First-principles data

| Formula | Symmetry | Case | Functional | Remark | Result |
|---|---|---|---|---|---|
| 4H-CSi | P6_3mc | nearest-neighbor B(C)–Be(Si) pair, 4H polytype, charge 0, spin 1/2, on the hexagonal site of Si and the quasi-cubic site of C, about Cs symmetry, nucleus: C with 1 Be at 1.82 Å and 3 Si at 1.86 to 1.88 Å, 3.19 Å from the atom with the most spin, mean of 2 alike | PBEsol on HSE06 geometries | this charge is never the stable one; probably depends on the cell's size | carbon-13 contact hyperfine coupling 5.95 MHz; anisotropic ¹³C HFC A_aniso (A∥ = A_iso + 2A_aniso) 5.93 MHz; integrated spin magnetization in the atom's Voronoi volume 0.057 electrons |
| nitrogen-vacancy–fluorine complex near the interface of HfO2-capped GaN(0001) | - | distance from interface 1 1.5 Å, within GaN, (0001) Ga-face in contact with HfO2 | HISS | one site in one model; a metastable level in HSE06; includes a wider rearrangement of the stack; the same calculation in HSE06 missed its lab check | (+2/+1) charge transition level above the VBM of GaN 3.39 eV |